Within r2SCAN+rVV10, the band of the bend of OH bonded to Ga and In (the lower in wavenumber of 2 such; one mode per cell) at the reacting site before the step O-MoO2Cl* + H2O → O-MoO2(OH)* + HCl (earlier: MoO2Cl2 binds at O-H and loses Cl as HCl) on InGaZnO4 (amorphous, surface OH: 6.9 nm⁻²) (slab model with a cell area of 1.2 nm²) (remark: not checked against measurements; one small patch, and a learned potential made the glass) is found to have an integrated IR absorption intensity per cell, polarised along the surface normal of 4.7 km/mol.
Within DFT-PBEsol, the band of the antisymmetric C-H stretch of CH2 bonded to C and O (the lower in wavenumber of 2 such; one mode per cell) at the reacting site after the step O-HfCl3* + glycol → O-HfCl2(OCH2CH2OH)* + HCl (earlier: HfCl4 binds at O-H and loses Cl as HCl) on (101)-oriented alpha-cristobalite SiO2 with 4.9 Q3 Si-OH surface sites per nm² (slab model with a cell area of 1.6 nm²) (remark: not checked against measurements; another conformer than in r2SCAN+rVV10; the product may have lower forms) is found to have an integrated IR absorption intensity per cell, polarised along the surface normal of 81 km/mol.
The band of the wag of GeH2 bonded to C and Si (mixed with the rock of CH3 bonded to Ge; one mode per cell) at the reacting site after the step GeH3CH3(g) → GeH2CH3* + H* (at the two atoms of one dimer (bare Si and bare Si)) on adsorbate-free Si(001)-(2x1) (slab model with a cell area of 2.4 nm²) was studied in DFT-PBEsol (remark: not checked against measurements; the product may have lower forms), where its integrated IR absorption intensity per cell, polarised along the surface normal equals 15 km/mol.